{"compound": "alpha-Al₂O₃", "system": "Hᵢ–Mg_Al pair, charge +2, spin 1, about C1 symmetry, nucleus: Al with 6 O at 1.83 to 2.00 Å, 3.26 Å from the atom with the most spin", "method": "HSE06", "²⁷Al quadrupolar coupling constant [MHz]": -2.56, "asymmetry parameter η": 0.40, "atomic spin population (Voronoi partitioning) [electrons]": -0.009, "PAW-sphere s spin population of the atom [electrons]": -0.003, "site-projected net spin of p character (PAW sphere) [electrons]": -0.005, "d-orbital spin population in the atom's PAW sphere [electrons]": -0.001}